First-principles data

We ran GGA-PBEsol on the (10-10) surface of wurtzite GaN (space group P63mc) (8.4 Å film) (remark: doubtful: it includes the strain energy of another functional's geometry) and found that its surface energy is 1.68 J/m².
When B2 HfRu(110) (11.4 Å film) is calculated with GGA-PBE (remark: doubtful: it includes the strain energy of another functional's geometry), the surface energy is 2.35 J/m².
When the (100) surface of GaAlN2 (space group P-4m2) (4.7 Å film) is calculated with DFT-LDA (remark: doubtful: it includes the strain energy of another functional's geometry), the surface energy is 2.43 J/m².
We ran MACE-MPA-0 (machine-learned potential) on Fe2P-type Pt2Ge(10-10) (17.7 Å film) and found that its surface energy is 1.25 J/m².
When Pt2Pd3(100) (space group C2/m, #12) (12.1 Å film) is calculated with EAM (force field), the surface energy is 1.99 J/m².
We ran DFT-LDA on hcp Ni(0001) (space group P6_3/mmc, #194) (22.1 Å film) (remark: doubtful: it includes the strain energy of another functional's geometry) and found that its surface energy is 2.42 J/m². As measured, Ni (Fm-3m) has a mean surface energy of 1.9 J/m².
When the (10-11) surface of Li2ZrN2 (space group P-3m1) (7.5 Å film) is calculated with GGA-PBE (remark: doubtful: it includes the strain energy of another functional's geometry), the surface energy is 1.95 J/m².
When PdBiSb(100) (space group P-1, #2) (8.0 Å film) is calculated with GGA-PBE, the surface energy is 0.56 J/m².
When the (110) surface of L10 AuCu (space group P4/mmm) (12.0 Å film) is calculated with PET-MAD-S 1.6 (machine-learned potential), the surface energy is 1.31 J/m².
When CoPtNi(010) (space group Imm2, #44) (5.4 Å film) is calculated with GGA-PBEsol, the surface energy is 2.64 J/m².
We ran DFT-LDA on the (010) surface of CSi2 (space group C2/m) (9.7 Å film) (remark: doubtful: it includes the strain energy of another functional's geometry) and found that its surface energy is 1.54 J/m².
We ran DFT-LDA on GeSiP2(010) (space group Cm, #8) (8.6 Å film) (remark: doubtful: it includes the strain energy of another functional's geometry) and found that its surface energy is 1.10 J/m².
When TiNbC2(110) (space group P4/mmm, #123) (6.6 Å film) is calculated with GGA-PBEsol, the surface energy is 1.68 J/m².
We ran SevenNet-l3i5+D3(BJ) (machine-learned potential) on the (10-10) surface of wurtzite AlN (space group P63mc) (10.8 Å film) and found that its surface energy is 2.60 J/m².
When Mg2PCl(11-20) (space group P3m1, #156) (5.9 Å film) is calculated with GGA-PBE, the surface energy is 0.63 J/m².
We ran GGA-PBEsol on PdTe2(11-20) (space group P-3m1, #164) (6.1 Å film) and found that its surface energy is 0.69 J/m².
When MgZnF4(010) (space group Cmmm, #65) (13.5 Å film) is calculated with PET-MAD-S 1.6+D3(BJ) (machine-learned potential), the surface energy is 0.82 J/m².
When GeSi3C3Sn(11-20) (space group P3m1, #156) (5.0 Å film) is calculated with DFT-LDA, the surface energy is 1.36 J/m².
When the (010) surface of InGaAlAs3 (space group Cm) (4.2 Å film) is calculated with GGA-PBE, the surface energy is 0.44 J/m².
We ran PBE+U on rutile CoF2(100) (11.5 Å film) (remark: doubtful: it includes the strain energy of another functional's geometry) and found that its surface energy is 0.60 J/m².
We ran EAM (force field) on MoNi(100) (space group P4/nmm, #129) (11.0 Å film) and found that its surface energy is 2.18 J/m².
We ran PET-OMAD-S (machine-learned potential) on fluorite-type AuGa2(111) (3.5 Å film) and found that its surface energy is 0.61 J/m².
When Cu2InGaO4(10-10) (space group P-3m1, #164) (13.6 Å film) is calculated with GGA-PBE (remark: doubtful: it includes the strain energy of another functional's geometry), the surface energy is 0.58 J/m².
When InAlO3(11-20) (space group R3c, #161) (10.2 Å film) is calculated with DFT-LDA, the surface energy is 1.61 J/m².